Computed values

[GAM] ScAuGa [P-6m2], Hg substituting for Ga, 1 in 12 (remark: doubtful: it includes the strain energy of another functional's geometry): substitution energy = 1.39 eV
[vdW-DF3-opt2] Hf-Zr-Al compound HfZr12Al3 [P4/mmm, No. 123]: density of states within about 0.4 eV of the Fermi level = 1.102 states/eV per atom
[PBEsol] rubidium potassium zinc germanide (RbKZnGe) [Amm2, No. 38]: calculated band gap = 0.34 eV
[MACE-MPA-0 (machine-learned potential)] Co-Ni-Cu compound CoNi4Cu3 [P3m1, No. 156]: elastic constant C44 = 52.89 GPa, Poisson's ratio (Hill average) = 0.322
[HSE06] Mg-Ir-Ni-Ga compound MgIrNiGa [F-43m, No. 216], point defect Pd_Ni, 1-in-8 replacement: density of states within about 0.4 eV of the Fermi level = 0.314 states/eV per atom
[SevenNet-0 (machine-learned potential)] cesium bismuth fluoride (CsBi2F7) [Cmmm, No. 65], (100) surface, 3.6 Å slab: surface energy = 0.22 J/m²
[r²SCAN+D3(BJ)] TaOCl2Br [C2/m, No. 12], neutral point defect V_Br, 30-atom host supercell, chemical potentials taken from the elemental phases: defect formation energy = 2.65 eV
[r2SCAN] magnesium beryllium zinc sulfide (MgBe2Zn2S5) [R3m, No. 160], (11-20) surface, 5.5 Å slab: ionization potential = 6.43 eV
[HSE06] strontium copper arsenide (SrCuAs) [P-6m2, No. 187], (11-20) surface, 4.2 Å slab (remark: doubtful: this k-mesh is coarse for a metal): electron affinity = 2.45 eV
[HSE06] Ca-Hf-Ir compound CaHfIr [P4/nmm, No. 129], point defect Ti_Hf, 1-in-8 replacement (remark: doubtful: it includes the strain energy of another functional's geometry): substitution energy = 0.16 eV
[r2SCAN] La8Sb5S3 [R-3m, No. 166]: energy of formation = -1.84 eV per atom
[TM] D0c AlPt3, point defect Ti_Al, 1-in-8 replacement: density of states within about 0.4 eV of the Fermi level = 0.522 states/eV per atom